First-principles data

## ordered Hf₀.₅Ti₀.₅Si (Pmn2₁)
r²SCAN results
Im ε_inter at ħω = 0.5 eV: 71
Im ε_inter at ħω = 0.75 eV: 47
Im ε_inter at ħω = 1 eV: 38
Im ε_inter at ħω = 1.25 eV: 31
Im ε_inter at ħω = 1.5 eV: 26
Im ε_inter at ħω = 2 eV: 18

## Mg3Pd2Pt2 (C2/m)
r²SCAN results
Im ε_inter at ħω = 0.5 eV: 72
Im ε_inter at ħω = 0.75 eV: 47
Im ε_inter at ħω = 1 eV: 25
Im ε_inter at ħω = 1.25 eV: 19
Im ε_inter at ħω = 1.5 eV: 16
Im ε_inter at ħω = 2 eV: 12

## Mg₂PtIn (P6₃/mmc)
r²SCAN results
Im ε_inter at ħω = 3 eV: 9.8
Im ε_inter at ħω = 5 eV: 5.3

## Ca2MgRh5B2 (P4/mbm)
r²SCAN results
Im ε_inter at ħω = 3 eV: 8.3
Im ε_inter at ħω = 5 eV: 6.5